Simulation summary

InIBr [C2]; r²SCAN+rVV10 shifted to the HSE06 gap; onset of direct absorption at 1 per μm: 3.20 eV; calculated onset above band gap: 0.48 eV; onset of direct absorption at 10 per μm: 3.41 eV; direct absorption at 589 nm: 0.00 per μm; efficiency of an ideal solar cell 0.5 μm thick by direct absorption: 2.3 %